crystal; symmetry; system; method; remark; result
methylated amorphous SiO2 with 2.8 Si-CH3/nm² and 1.4 OH/nm² (model of SiOCH); -; "reaction [C2H3O2]* + Hf(NMe2)4 → NMe2* + [C2H3O2]Hf(NMe2)3 (Hf(NMe2)4 = tetrakis(dimethylamido)hafnium) at a full inhibitor layer of acetic acid (bound by AcOH + OH* → C2H3O2* + H2O; 0.7 per nm²), cell footprint 1.45 nm², gas pressure set to 10 Pa"; transition-state theory on ωB97M-V//r2SCAN+rVV10; "not checked against measurements; a higher saddle may lie on the way; an unconfirmed saddle; one patch of a glass that a learned potential made; the slab may have a lower form; with estimated vibrations"; log10 of the rate constant from the adsorbed state in s⁻¹ at 250 °C 0.3
an isolated pair of neutral Ti and Tc atoms; -; lowest electronic state found, relative to the separate atoms; scalar-relativistic ωB97M-V; not checked against measurements; "E_int at R = 0.25 Å 9786.4 eV; E_int at R = 0.3 Å 6522.3 eV; E_int at R = 0.35 Å 4369.5 eV; E_int at R = 0.4 Å 3035.4 eV; E_int at R = 0.45 Å 2182.0 eV; E_int at R = 0.5 Å 1603.9 eV"
amorphous HfO2 on monolayer WSe2; -; "O dangling bond (backed by two Hf) (charge -1; 1.5 Å into the amorphous HfO2 from the interface; nearest its centre are O at 0.0 Å, Hf at 1.9 Å and Hf at 2.0 Å) in a stack"; PBEsol on HSE06+D3(BJ) geometries; "atoms' shifts narrowly missed their lab check; one small model of the interface"; initial-state O 1s BE shift due to the defect for the atom with the higher of 2 distinct values 4.0 Å from its center -0.21 eV
HfO2/SiO2 on Si(001); -; "O atom (bonded to 4 Hf at 2.11 to 2.33 Å; 1.9 Å into the amorphous HfO2 from the SiO2/HfO2 interface nearest the channel's upper face) in a stack"; HSE06 ΔSCF; "atoms' shifts narrowly missed their lab check; one small model of the interface; includes this model's interface dipole"; O 1s XPS chemical shift referenced to the mean line in the interior of the amorphous SiO2 above the channel -1.14 eV
MoBr* + H* -> Mo* + HBr* on molybdenum(111); -; -; optB88-vdW//rev-vdW-DF2; this method puts whole depositions too far uphill; ΔE of reaction with adsorbates at infinite separation 2.53 eV
[Fe(H2O)6]^3+ + C3H3N2^- <=> [Fe(C3H4N2)(OH)(H2O)4]^2+ + H2O (aqueous); -; ligand, in any protonation state: imidazole; LC-ωPBE-D3(BJ)/SMD//B3LYP-D4 with no outer waters; "the same calculation in ωB97M-V/SMD missed its lab check; the method's mean absolute error on like measurements is 8.8 log units"; log10 of the stability constant at 25 °C 33.0
adsorbed RuO2 on Ru(0001); -; -; rev-vdW-DF2; -; "ΔZPVE on adsorption 0.04 eV; Bader charge on the adsorbate (net) -1.21 e; adsorption-induced work function change at a coverage of one adsorbate per 1.02 nm² -0.19 eV; highest adsorbate normal-mode frequency (harmonic approximation) 498 cm⁻¹"
amorphous InGaZnO4 with a low mass density of 5.24 g cm⁻³; -; "Zn atom (bonded to 4 O; 3.61 Å from the defect) at interstitial H (charge +1; as a hydroxyl; nearest metals Zn at 2.4 Å, In at 2.6 Å, In at 2.9 Å, In at 3.1 Å and Ga at 3.2 Å)"; r2SCAN; "such values missed their lab check; a learned potential made the glass"; "C_Q(⁶⁷Zn) -12.0 MHz; quadrupole asymmetry parameter η 0.83"
amorphous Ga-Zn oxide (Ga:Zn = 1:5); -; "Zn atom (bonded to 4 O; to 5 O without the defect; 3.90 Å from the defect) at an O vacancy holding two H (charge +2; as one H on metal and a hydroxyl; the missing O was bonded to 2 Ga and 1 Zn; nearest metals Ga at 1.4 Å, Zn at 1.9 Å, Ga at 2.3 Å, Zn at 3.6 Å and Zn at 3.6 Å)"; HSE06 on r2SCAN geometries; "such values missed their lab check; a learned potential made the glass; includes a lasting rearrangement of the glass"; C_Q(⁶⁷Zn) 25.7 MHz
the gas-phase dissociative electron attachment e⁻ + TaH2F → TaH2⁻ + F; -; -; r2SCAN-D4//ωB97X-D3(BJ); "not checked against measurements; a ground state's spin is unsure"; 0 K thermochemical threshold energy 6.11 eV
bare Si(100), with buckled dimers (p(2×2)); -; I atom (bonded to Si of the surface) of reacted SiH2I2 (split into H2ISi (on Si) and I (on Si)), coverage 0.85 per nm²; r2SCAN ΔSCF on r2SCAN+rVV10 geometries; "its lab check passed, but had no case like this; other products may be lower"; I 3d5/2 core ionization energy (relative to the vacuum level of the surface with no adsorbate, calibrated using one experimental peak) 624.70 eV
m-HfO2; -; In_Hf center, charge +1, spin 1, about C1 symmetry, nucleus: Hf with 7 O at 2.04 to 2.20 Å, 2.14 Å from the atom with the most spin; HSE06; "a lower, rearranged state exists; the isotropic part lacks core polarization"; "¹⁷⁷Hf isotropic hyperfine parameter a_iso -9.38 MHz; ¹⁷⁷Hf anisotropic hyperfine parameter b (A∥ = a + 2b) -0.36 MHz"
CuAl2; I4/mcm, tetragonal; interstitial C diffusion, fastest direction: [001], at 1 bar CH4 and 1 bar H2, dilute limit, compound formation neglected; PBEsol + harmonic transition-state theory on rescaled r2SCAN geometries and vibrations; not checked against measurements; "log10 permeability in atoms/(m·s) at 100 °C -12.3; log10 permeability in atoms/(m·s) at 400 °C 5.7; log10 permeability in atoms/(m·s) at 800 °C 14.3"
β-Si3N4(0001) with NH2 and NH coverages of 6.0 and 6.0 nm⁻²; -; "band of the bend of NH bonded to two Si (mixed with the Si-N stretch of NH2 bonded to Hf and Si; the 3rd highest in wavenumber of 4 such; one mode per cell) at the reacting site before the step N-HfCl3* + NH3 → N-HfCl2(NH2)* + HCl (earlier: HfCl4 binds at N-H and loses Cl as HCl), A_cell = 1.5 nm²"; r2SCAN+rVV10; "such values missed their lab check in r2SCAN+rVV10; less sure, as it couples to atoms that were held"; ω_harm 773 cm⁻¹
Cu2O(100) with bridging OH at an areal density of 5.6/nm², standing in for copper's native oxide; -; "reaction Ru(tmm)(CO)3 → Ru(tmm)(CO)2* + CO (Ru(tmm)(CO)3 = tricarbonyl(trimethylenemethane)ruthenium) at a full inhibitor layer of butanethiol (bound by BuSH + OH* → C4H9S* + H2O; 5.6 per nm²), less one molecule per cell,, slab cell with a surface area of 1.43 nm²"; HSE06-D3(BJ)//r2SCAN+rVV10; "not checked against measurements; from a constrained structure, not a true saddle"; "energy of the transition state with respect to the separated reactants 3.64 eV; activation barrier relative to the adsorbed state 4.17 eV; TS energy on the inhibited surface relative to that on the uninhibited surface, each at its best site 2.61 eV"
aqueous equilibrium [VF6]⁻ + F⁻ ⇌ [VF7]²⁻; -; -; r2SCAN-D4/SMD//B3LYP-D4 with no outer waters; "the same calculation in ωB97M-V/SMD missed its lab check; the method's mean absolute error on like measurements is 8.8 log units"; log10 of the stability constant at 25 °C -6.4
gas-phase dissociative electron attachment e⁻ + PHMe → PMe + H⁻; -; -; PBE0-D3(BJ)//ωB97X-D3(BJ); not checked against measurements; 0 K thermochemical threshold energy 2.53 eV
gaseous CrO2F; -; name: fluorodioxochromium; ωB97M-V//ωB97X-D3(BJ); -; "E(cation//cation) − E(cation//neutral) -0.38 eV; anion relaxation energy (E_relaxed − E_neutral geometry) -0.45 eV"
Al(CH2CHCH2)Cl2 adsorbed on the Al/Ir-terminated IrAl(110) surface; -; -; rev-vdW-DF2; -; "minimum bond length from adsorbed-species aluminum to surface iridium 2.48 Å; shortest adsorbate-surface Al-Al bond length 2.89 Å; minimum bond length from adsorbed-species carbon to surface iridium 2.21 Å; minimum bond length from adsorbed-species chlorine to surface iridium 2.52 Å; length of the Al–C bond in the adsorbed state 2.05 Å; max. C-C bond length (adsorbate) 1.51 Å"
Ta2N; P-3m1, trigonal; Fuchs–Sondheimer p = 0, no grain-boundary scattering, averaged over orientations; PBEsol + a Boltzmann size-effect model; "not checked against measurements; its bulk resistivity comes from a calculation that missed its lab check"; "295 K resistivity of a square nanowire, 5 nm × 5 nm cross-section 35.3 μΩ·cm; 295 K resistivity of a square nanowire, 10 nm × 10 nm cross-section 24.8 μΩ·cm; 295 K resistivity of a square nanowire, 20 nm × 20 nm cross-section 19.5 μΩ·cm; 295 K resistivity of a square nanowire, 50 nm × 50 nm cross-section 16.6 μΩ·cm"
unsupported 8-cation-layer slab model of the (01-12) surface of α-Al2O3 (corundum, R-3c); -; orientation given for a 4.8 × 4.8 × 13.0 Å bulk cell, each surface carrying 3 adsorbed H2O per 24 Å²; r2SCAN+rVV10; not checked against measurements; "⟨q_Bader⟩ of cations in cation layer 1 (surface layer = 1, average of both faces) 2.52 e; ⟨q_Bader⟩ of cations in cation layer 2 (surface layer = 1, average of both faces) 2.52 e; ⟨q_Bader⟩ of cations in cation layer 3 (surface layer = 1, average of both faces) 2.52 e; ⟨q_Bader⟩ of cations in cation layer 4 (surface layer = 1, average of both faces) 2.52 e"
wurtzite GaN with 6.25% Be on the cation sublattice compensated by V_N on 2.08% of N sites; -; relaxed lattice parameters and positions (zero stress), one Ga45Be3N47 SQS, no configurational averaging; HSE06; not checked against measurements; stiffened longitudinal acoustic velocity along c 8.12 km/s
bare Pt(111); -; "reaction MoCl5 → MoCl4* + Cl* at a full inhibitor layer of ethanol (bound by EtOH → C2H5O* + ½ H2; 4.2 per nm²), 1.67 nm² cell, gas at 10 Pa"; transition-state theory on rev-vdW-DF2//r2SCAN+rVV10; "not checked against measurements; from a constrained structure, not a true saddle; the product can fall back, so it assumes a further step that takes 1 s; the reference layer relaxed to a lower form; with estimated vibrations"; "log10(net TOF / s⁻¹) at 250 °C, without competing reactions -7.7; log10(net TOF / s⁻¹) at 400 °C, without competing reactions -9.0; log10(net TOF / s⁻¹) at 550 °C, without competing reactions -9.8"
TS for the abstraction TiCl4 + SiCl3 → TiCl3 + SiCl4 in the gas phase; -; reaction path with spin multiplicity 2; ωB97X-D3(BJ); -; "imaginary-mode wavenumber (magnitude) 114 cm⁻¹; length of the additional Ti-Si bond between the two reactants 2.75 Å; Ti–Si Mayer BO (additional inter-reactant bond) 0.45; sum of Hirshfeld charges on the atoms of the first reactant -0.06 e; excess of spin-up over spin-down electrons on the first reactant's atoms 0.61"